r²SCAN gives an H atom (neighbours Ga at 1.65 Å (which has 3 O), Zn at 1.75 Å (3 O); nearest O at 2.69 and 2.75 Å; H at 2.27 Å) at an O vacancy holding two H (charge +1; as two H on metals; the missing O was bonded to 2 In, 1 Ga and 1 Zn; nearest metals Ga at 1.7 Å, Zn at 2.0 Å, In at 2.6 Å, In at 2.9 Å and Ga at 3.1 Å) in amorphous InGaZnO4 of low density (5.53 g/cm³) (remark: a learned potential made the glass; the structure isn't a minimum in HSE06; this form is never the stable one in HSE06) a s-like net spin within the atom's PAW radius of 0.010 electrons.
LAK on r2SCAN geometries gives an In atom (neighbours O at 2.05, 2.12, 2.14, 2.18 and 2.53 Å; nearest metal Zn at 3.13 Å; 2.11 Å from the defect) at an O vacancy (charge +1; the missing O was bonded to 1 In, 1 Ga and 1 Zn; nearest metals Ga at 1.7 Å, Zn at 1.9 Å, In at 2.1 Å, In at 3.2 Å and Ga at 3.3 Å) in a-InGaZnO (In:Ga:Zn = 4:2:3) (remark: a learned potential made the glass; this form is never the stable one in HSE06) a s-like net spin within the atom's PAW radius of -0.001 electrons, a p component of the local spin magnetization in the PAW sphere of 0.004 electrons and a d-orbital spin population in the atom's PAW sphere of 0.009 electrons.
LAK on r2SCAN geometries gives an O atom (neighbours Ga at 2.10 Å (which has 4 O), In at 2.13 Å (6 O), In at 2.28 Å (5 O), In at 2.29 Å (7 O); 3.08 Å from the defect) at an O vacancy (charge +1; the missing O was bonded to 1 In and 2 Ga; nearest metals Ga at 1.7 Å, Ga at 1.7 Å, In at 2.6 Å, In at 3.6 Å and In at 3.9 Å) in amorphous ternary oxide containing indium and gallium in a mole ratio of 1 to 1 (remark: a learned potential made the glass; this form is never the stable one in HSE06) a s-like net spin within the atom's PAW radius of 0.005 electrons and a p component of the local spin magnetization in the PAW sphere of 0.053 electrons.
LAK on r2SCAN geometries predicts that an O atom (neighbours Ga at 1.83 Å (which has 3 O), Ga at 2.01 Å (5 O), Ga at 2.01 Å (5 O); 2.84 Å from the defect) at an O vacancy (charge +1; the missing O was bonded to 1 Ga and 2 Zn; nearest metals Ga at 1.6 Å, Zn at 1.8 Å, Zn at 2.3 Å, Ga at 3.1 Å and Ga at 3.5 Å) in amorphous ternary oxide containing gallium and zinc in a mole ratio of 1 to 1 (remark: a learned potential made the glass; this form is never the stable one in HSE06) has a s-like net spin within the atom's PAW radius of 0.003 electrons and a p component of the local spin magnetization in the PAW sphere of 0.050 electrons.
LAK on r2SCAN geometries gives a Zn atom (neighbours O at 1.94, 1.98, 2.05, 2.22 and 2.27 Å; nearest metal Ga at 3.12 Å; 3.34 Å from the defect) at an O vacancy holding one H (charge 0; as H on metal; the missing O was bonded to 2 Ga and 1 Zn; nearest metals Ga at 1.6 Å, Ga at 1.8 Å, Zn at 2.1 Å, Ga at 3.2 Å and Ga at 3.3 Å) in amorphous ternary oxide containing gallium and zinc in a mole ratio of 2 to 1 (remark: a learned potential made the glass; this form is never the stable one in HSE06) a s-like net spin within the atom's PAW radius of 0.003 electrons, a p component of the local spin magnetization in the PAW sphere of 0.003 electrons and a d-orbital spin population in the atom's PAW sphere of 0.004 electrons.
LAK on r2SCAN geometries gives an In atom (neighbours O at 2.07, 2.12, 2.15, 2.16 and 2.26 Å; nearest metal Zn at 3.14 Å; 6.0 Å from the defect) at an O vacancy holding one H (charge 0; as H on metal; the missing O was bonded to 1 In, 2 Ga and 1 Zn; nearest metals Ga at 1.8 Å, Zn at 2.1 Å, In at 2.3 Å, Ga at 2.5 Å and Ga at 3.5 Å) in a-InGaZnO (In:Ga:Zn = 1:4:1) (remark: a learned potential made the glass; it may ionize in a larger cell; this form is never the stable one in HSE06) a s-like net spin within the atom's PAW radius of 0.003 electrons, a p component of the local spin magnetization in the PAW sphere of 0.000 electrons and a d-orbital spin population in the atom's PAW sphere of 0.000 electrons.
r²SCAN predicts that an O atom (neighbours Ga at 1.85 Å (which has 4 O), Ga at 1.85 Å (4 O), Ga at 2.05 Å (4 O); 2.84 Å from the defect) at an O vacancy (charge +1; the missing O was bonded to 3 Ga; nearest metals Ga at 1.8 Å, Ga at 1.9 Å, Ga at 2.6 Å, Ga at 3.1 Å and Ga at 3.5 Å) in a-Ga2O3 (remark: a learned potential made the glass; this form is never the stable one in HSE06) has a s-like net spin within the atom's PAW radius of 0.010 electrons and a p component of the local spin magnetization in the PAW sphere of 0.052 electrons.
LAK on r2SCAN geometries gives a Ga atom (neighbours O at 1.81, 1.84 and 1.86 Å; nearest metal Zn at 2.86 Å; 3.18 Å from the defect) with the most spin in its sphere at an O vacancy holding one H (charge 0; as H on metal; the missing O was bonded to 1 In, 1 Ga and 1 Zn; nearest metals Ga at 1.8 Å, In at 2.1 Å, Zn at 2.5 Å, Ga at 2.9 Å and Zn at 3.1 Å) in a-InGaZnO (In:Ga:Zn = 1:2:1) (remark: a learned potential made the glass; it may ionize in a larger cell; this form is never the stable one in HSE06) a s-like net spin within the atom's PAW radius of 0.059 electrons, a p component of the local spin magnetization in the PAW sphere of 0.080 electrons and a d-orbital spin population in the atom's PAW sphere of 0.014 electrons.
HSE06 on r2SCAN geometries gives an O atom (neighbours Zn at 1.97 Å (which has 4 O), Zn at 2.06 Å (4 O), In at 2.16 Å (6 O), In at 2.26 Å (6 O); 3.02 Å from the defect) at an O vacancy (charge +1; the missing O was bonded to 2 In and 2 Zn; nearest metals Zn at 1.7 Å, In at 2.3 Å, In at 2.8 Å, Zn at 3.1 Å and Ga at 3.1 Å) in a-InGaZnO (In:Ga:Zn = 1:1:2) (remark: a learned potential made the glass; it may ionize in a larger cell; this form is never the stable one in HSE06) a s-like net spin within the atom's PAW radius of 0.009 electrons and a p component of the local spin magnetization in the PAW sphere of 0.043 electrons.
HSE06 on r2SCAN geometries predicts that a Zn atom (neighbours O at 1.98, 1.99, 2.09, 2.10 and 2.11 Å; nearest metal Zn at 2.86 Å; 4.25 Å from the defect) at an O vacancy holding two H (charge +1; as two H on metals; the missing O was bonded to 3 In; nearest metals In at 2.1 Å, In at 2.1 Å, In at 2.2 Å, Zn at 3.3 Å and Zn at 3.4 Å) in amorphous In-Zn oxide (In:Zn = 5:1) (remark: a learned potential made the glass; the structure isn't a minimum in HSE06; this form is never the stable one in HSE06) has a s-like net spin within the atom's PAW radius of -0.004 electrons, a p component of the local spin magnetization in the PAW sphere of 0.001 electrons and a d-orbital spin population in the atom's PAW sphere of 0.016 electrons.
LAK on r2SCAN geometries predicts that an O atom (neighbours Zn at 2.09 Å (which has 4 O), In at 2.14 Å (4 O), In at 2.15 Å (6 O), In at 2.33 Å (5 O); 2.88 Å from the defect) at an O vacancy (charge +1; the missing O was bonded to 4 In; nearest metals In at 2.1 Å, In at 2.2 Å, In at 2.5 Å, In at 2.6 Å and In at 3.6 Å) in a-InGaZnO (In:Ga:Zn = 3:1:1) (remark: a learned potential made the glass; the structure isn't a minimum in HSE06; this form is never the stable one in HSE06) has a s-like net spin within the atom's PAW radius of 0.004 electrons and a p component of the local spin magnetization in the PAW sphere of 0.060 electrons.
r²SCAN gives a Zn atom (neighbours O at 1.93, 2.06 and 2.10 Å; nearest metal Zn at 2.90 Å; 1.84 Å from the defect) with the most spin in its sphere at an O vacancy (charge +1; the missing O was bonded to 4 Zn; nearest metals Zn at 1.8 Å, Zn at 2.3 Å, Zn at 2.5 Å, Zn at 2.7 Å and Zn at 3.1 Å) in amorphous ternary oxide containing gallium and zinc in a mole ratio of 1 to 5 (remark: a learned potential made the glass; it may ionize in a larger cell; this form is never the stable one in HSE06) a s-like net spin within the atom's PAW radius of 0.116 electrons, a p component of the local spin magnetization in the PAW sphere of 0.061 electrons and a d-orbital spin population in the atom's PAW sphere of -0.009 electrons.
HSE06 on r2SCAN geometries predicts that an O atom (neighbours Ga at 1.88 Å (which has 4 O), In at 2.11 Å (5 O), In at 2.14 Å (5 O); 2.93 Å from the defect) at an O vacancy (charge +1; the missing O was bonded to 4 In; nearest metals In at 2.2 Å, In at 2.3 Å, In at 2.3 Å, Ga at 3.3 Å and Ga at 3.6 Å) in amorphous ternary oxide containing indium and gallium in a mole ratio of 1 to 2 (remark: a learned potential made the glass; it may ionize in a larger cell; this form is never the stable one in HSE06) has a s-like net spin within the atom's PAW radius of 0.011 electrons and a p component of the local spin magnetization in the PAW sphere of 0.064 electrons.
r²SCAN predicts that an O atom (neighbours Zn at 1.94 Å (which has 4 O), In at 2.05 Å (4 O), In at 2.15 Å (6 O), Zn at 2.42 Å (5 O); 2.96 Å from the defect) at an O vacancy (charge +1; the missing O was bonded to 3 In; nearest metals In at 2.2 Å, In at 2.2 Å, In at 2.4 Å, Zn at 3.2 Å and Zn at 3.4 Å) in amorphous ternary oxide containing indium and zinc in a mole ratio of 1 to 1 (remark: a learned potential made the glass; it may ionize in a larger cell; this form is never the stable one in HSE06) has a s-like net spin within the atom's PAW radius of 0.006 electrons and a p component of the local spin magnetization in the PAW sphere of 0.045 electrons.
r²SCAN gives an O atom (neighbours Ga at 1.88 Å (which has 4 O), Ga at 1.91 Å (4 O), In at 2.13 Å (4 O); 3.24 Å from the defect) at an O vacancy (charge +1; the missing O was bonded to 3 In and 1 Ga; nearest metals In at 1.6 Å, Ga at 2.0 Å, In at 2.5 Å, In at 2.7 Å and Zn at 3.3 Å) in amorphous In-Ga-Zn oxide (In:Ga:Zn = 3:2:1) (remark: a learned potential made the glass; it may ionize in a larger cell; this form is never the stable one in HSE06) a s-like net spin within the atom's PAW radius of 0.005 electrons and a p component of the local spin magnetization in the PAW sphere of 0.015 electrons.
HSE06 on r2SCAN geometries gives an In atom (neighbours O at 2.10, 2.11, 2.11, 2.14 and 2.21 Å; nearest metal Ga at 3.06 Å; 2.36 Å from the defect) at an O vacancy (charge +1; the missing O was bonded to 4 In; nearest metals In at 2.1 Å, In at 2.2 Å, In at 2.4 Å, In at 2.5 Å and Ga at 3.4 Å) in amorphous In-Ga oxide (In:Ga = 2:1) (remark: a learned potential made the glass; it may ionize in a larger cell; this form is never the stable one in HSE06) a s-like net spin within the atom's PAW radius of 0.016 electrons, a p component of the local spin magnetization in the PAW sphere of 0.005 electrons and a d-orbital spin population in the atom's PAW sphere of 0.004 electrons.